Crystal, Symmetry, System, Functional, Computed smallest direct gap [eV], measured
wurtzite MgO, P63mc, "-2.4% uniaxial strain along [1-100], other dimensions held", PBE0@PBE, 5.984, unstrained MgO (Fm-3m): band gap = 7.6 eV
Hf1 Li8 O6, #148, uniaxial [0001] strain of +1%, GGA-PBE, 5.525, -